Q: What does DFT-r2SCAN give for a (10-11)-oriented surface of LiMg8Au6 (space group R-3)?
A: The surface formation energy is 0.90 J m-2.

Task: estimate the DFT-HSE06 result for LiCdAlTe3 (space group Cm).
Answer: magnetic moment 0.00 μ_B/atom

Task: estimate the r2SCAN+rVV10, from the Fermi surface result for BaAg (space group Pnma).
Answer: mean intraband plasma frequency 2.52 eV

Q: What does r2SCAN+U give for Ti2VO4 (space group C2/c)?
A: The site magnetic moment (max.) is 2.12 μB and the spontaneous magnetization is 0.00 T.

Q: What does HSEsol give for Ba3Ga2Sb4 (space group Pnma)?
A: The calculated band gap Eg is 0.37 eV.

Task: estimate the HSE06, with r2SCAN's spin-orbit correction result for As2P3Se9 (space group P21/c).
Answer: calculated bandgap of the photodiode absorber 2.20 eV

Q: What does r2SCAN+U give for Li5Ni5Sn2O12 (space group C2)?
A: The lowest zone-center optical phonon frequency is 92 cm^-1.

Task: estimate the HSE06, on the structure from r2SCAN+U result for Gd2WO6 (space group P212121).
Answer: electronic part of the relative permittivity (εel) 4.17

Q: What does DFT-HSE06 give for AgAlTeS (space group Cc)?
A: The formation enthalpy is -0.67 eV/atom.

Task: estimate the DFT-r2SCAN result for L12 ZrIr3.
Answer: formation enthalpy -0.82 eV/atom

Task: estimate the DFT-HSE06 result for Bi2W3O12 (space group P21/c).
Answer: electronic part of the relative permittivity (εel) 4.35, lowest zone-center optical phonon frequency 35 cm^-1 and highest zone-centre vibrational frequency including the LO shift 1002 cm^-1

Task: estimate the r2SCAN+rVV10 result for Ga4GeSb2Te (space group I-42m).
Answer: κph,a (300 K, r2SCAN BTE) 14.01 W/m·K, BTE-calculated b-direction phonon thermal conductivity κph at room temperature in r2SCAN 14.01 W/m·K, κL along c at room temperature (r2SCAN-BTE) 12.35 W/m·K, r2SCAN BTE mean free path Λ50 at 50% thermal conductivity accumulation at room temperature 126.0 nm, average lattice thermal conductivity κL at room temperature without isotope scattering (Boltzmann transport equation, r2SCAN) 13.75 W/m·K and τ_4ph⁻¹/τ_tot⁻¹ for heat-carrying modes (r2SCAN-BTE, T = 300 K) 11.4 %

Task: estimate the DFT-PBEsol result for a (0001)-oriented surface of Co3InSn2 (space group P6/mmm).
Answer: workfunction 4.45 eV

Q: What does DFT-PBEsol give for Sc5Ti3N8 (space group R-3m)?
A: The square-wire resistivity ρ (w = 8 nm, T = 300 K) is 29.1 uOhm cm.

Q: What does DFT-r2SCAN give for Sc12Ni5In (space group Immm)?
A: The r2SCAN superconducting gap anisotropy on the Fermi surface is 37 %, the r2SCAN superconducting coherence length in the clean limit is 47 nm, the λL (clean limit, r2SCAN) is 139 nm, the λ⟨ω²⟩ is 177 meV² and the ω_log (r2SCAN) is 13.0 meV.

Task: estimate the derived from HSE06, and from the Bethe-Salpeter equation (on r2SCAN's bands, from G0W0's gap), with any spin-orbit correction result for cerussite (lead carbonate) (space group Pnma).
Answer: first bright exciton energy with spin-orbit correction 5.09 eV